{"compound": "HfO2", "space_group": "P42/nmc", "system": "interstitial Li", "method": "r²SCAN", "remark": "this charge state isn't settled; may be far off, from a poor partition", "QTAIM charge of the Li atom with the defect in the -1 charge state [e]": 0.85}
{"compound": "α-GeSe", "space_group": "Pnma, no. 62", "system": "Li_Ge", "method": "r2SCAN+rVV10", "QTAIM charge of the Li atom with the defect in the -1 charge state [e]": 0.89}
{"compound": "cubic ZnSe", "system": "Liᵢ", "method": "r²SCAN", "QTAIM charge of the Li atom with the defect in the +1 charge state [e]": 0.87}
{"compound": "monoclinic ZrO₂", "system": "Li_Zr", "method": "r²SCAN", "QTAIM charge of the Li atom with the defect in the +1 charge state [e]": 0.90, "QTAIM charge of the Li atom with the defect in the 0 charge state [e]": 0.91, "QTAIM charge of the Li atom with the defect in the -1 charge state [e]": 0.91, "QTAIM charge of the Li atom with the defect in the -3 charge state [e]": 0.92}
{"compound": "4H-SiC", "space_group": "P6₃mc, no. 186", "system": "Li_C, on the 2a site with 4 Si neighbours at a mean 1.89 Å", "method": "r²SCAN", "remark": "this charge state isn't settled", "QTAIM charge of the Li atom with the defect in the +1 charge state [e]": 0.80}
{"compound": "2H-WSe₂", "system": "Li_W", "method": "r2SCAN+rVV10", "QTAIM charge of the Li atom with the defect in the 0 charge state [e]": 0.87, "QTAIM charge of the Li atom with the defect in the -1 charge state [e]": 0.87, "QTAIM charge of the Li atom with the defect in the -2 charge state [e]": 0.87}
{"compound": "triclinic ordered Hf₀.₅Zr₀.₅O₂", "space_group": "P-1, no. 2", "system": "Liᵢ, an ordered alloy", "method": "r²SCAN", "QTAIM charge of the Li atom with the defect in the +1 charge state [e]": 0.87}